Computed values

crystal  symmetry  case  functional  remark  result
monoclinic Zr6C3O2  C2/m  -  r2SCAN  -  lattice constant a 5.714 Å; lattice constant b 9.884 Å; lattice constant c 5.695 Å; density 6.742 g/cm³; mean distance to the nearest neighbour 2.268 Å; β of the conventional cell 109.6 °
beta-B2O3  -  (010) face, 9.2 Å thick layer  HSE06  -  ionization energy 9.2 eV
tetragonal VMo  P4/nmm  (001) face, 12.2 Å thick layer  MS-B86bl  -  work function 3.8 eV
orthorhombic WRhPt3Ni  Cmcm  (110) face, 8.1 Å thick layer  r2SCAN  -  calculated band gap 0.0 eV
tetragonal Ta2WMn  P4/mmm  -  PBEsol+DMFT  -  largest lasting moment of a d shell in the paramagnet 0.158 μB; largest instantaneous moment of a d shell 1.848 μB; mass enhancement of the quasiparticles 1.117
tetragonal Ti2CuSn  P4/mmm  neutral Sn vacancy (VSn), 32-atom cell, chemical potentials of the pure elements  SOGGA11  doubtful: it includes the strain energy of another functional's geometry  formation energy 2.6 eV
rhombohedral MgCu2Se2  R-3m  -  r2SCAN  -  hole mass (harmonic mean over directions) 0.255 m_e
CaNi4Au8  C2/m  Cu substituting for Au (14-fold site), 1 in 16  HSE06  -  substitution energy 0.1 eV
tetragonal MnNi2Al3  P4/mmm  Tl replacing Al (TlAl) (13-fold site), 1 in every 12 substituted  HISS  -  density of states within about 0.4 eV of the Fermi level 0.247 states/eV per atom; spin polarisation near the Fermi level -0.84 %; net spin moment of the cell 15.95 μB; largest spin moment on one atom 4.338 μB
cubic YRhPdZn  F-43m  -  PBEsol  without LO-TO splitting  highest zone-center phonon 194 cm⁻¹
orthorhombic BaCu2Al3  Cmcm  neutral Cu vacancy (VCu), 24-atom cell, chemical potentials of the pure elements  PBEsol  -  formation energy 1.5 eV
orthorhombic ordered Ba0.75Sr0.25MgAg  Amm2  -  r2SCAN  -  formation energy -0.2 eV per atom
trigonal Pb3Se2Te  P-3m1  (11-20) face, 8.8 Å thick layer  HSE12s  -  calculated smallest direct gap 1.634 eV
monoclinic ordered W0.5Mo0.5O3  Pm  nanosheet, 1-layer  HSEsol  -  calculated smallest direct gap 3.458 eV
IrGaAl4  I41/amd  -  PBEsol  -  elastic constant C33 160.9 GPa; elastic constant C44 60.12 GPa; Poisson's ratio (Hill average) 0.292; longitudinal speed of sound in a polycrystal 5.327 km/s; transverse speed of sound in a polycrystal 2.886 km/s; elastic Debye temperature 370.0 K
monoclinic ordered Sn0.25Ge0.75Se0.875Te0.125  Pm  neutral interstitial Te (Te_i), cell size N_atoms = 32  HSE06  -  calculated widest gap near the Fermi level 0.859 eV; calculated gap between filled and empty levels 0.859 eV
cubic AuNiSb  F-43m  neutral B interstitial (B_i), 24-atom cell, chemical potentials of the pure elements  PBEsol  -  formation energy 2.0 eV
tetragonal FeCo2Ni  P4/mmm  Cr replacing Fe (CrFe), 1 in every 8 substituted  BEEF-vdW  doubtful: it includes the strain energy of another functional's geometry  substitution energy 0.7 eV
hexagonal ThPtAl  P-62m  (10-10) face, 18.7 Å thick layer  r2SCAN  -  work function 2.9 eV
monoclinic ordered Mg0.5Hg0.5S  Cm  -  PBEsol  -  lowest optical phonon at the zone centre (negative if imaginary) 48.72 cm⁻¹
orthorhombic InAlO3  Pnma  (100) face, 5.2 Å thick layer  HSE06  -  electron affinity 4.2 eV
TiRuRhAl  F-43m  Si substituting for Al, 1 in 8  r2SCAN+SOC  -  substitution energy 0.5 eV
monoclinic RbSnCl3  P21/m  (100) face, 16.5 Å thick layer  r2SCAN+D3(BJ)-ATM  -  surface energy 0.2 J/m²
hcp Ca  P63/mmc  -  PBEsol  -  density of states within about 0.2 eV of the Fermi level 1.331 states/eV per atom; mean Fermi velocity 3.117 10⁵ m/s